Computed values

crystal, system, functional, remark, thermodynamically stable charge state q at EF = Ev of bixbyite In2O3 [e], ground-state defect charge q for εF at the conduction-band minimum of In2O3 (bixbyite) [e]
Ti-for-In substitution with H introduced near the bixbyite In2O3(001)/amorphous Al2O3 heterointerface, "in the bixbyite In2O3 region, d = 3.7 Å from interface 1", HISS, one site in one model; shallow levels aren't counted, 2, 1